Calculated properties

HISS gives an O vacancy with added SH near the interface of amorphous SiO2 on amorphous InGaZnO4 (0.8 Å into the amorphous InGaZnO4 from interface 1) (remark: one site in one model; the passivant doesn't stay bonded at the defect; includes a wider rearrangement of the stack; an unsure charge correction; the same calculation in HSE06 missed its lab check) a transition level above valence band of amorphous InGaZnO4 (+6/+5) of 1.66 eV and a transition level above valence band of amorphous InGaZnO4 (+5/+1) of 2.36 eV. DFT (r2SCAN) gives carbon on the oxygen site with added hydrogen near the interface of a-Al2O3 on a-InGaZnO4 (a-InGaZnO4 side of interface 2, d = 6.3 Å) (remark: one site in one model; a metastable level in HSE06; the glass itself may hold the carrier; the passivant doesn't stay bonded at the defect; includes a wider rearrangement of the stack; the same calculation in HSE06 missed its lab check) a transition level above valence band of amorphous InGaZnO4 (+4/+3) of 0.97 eV.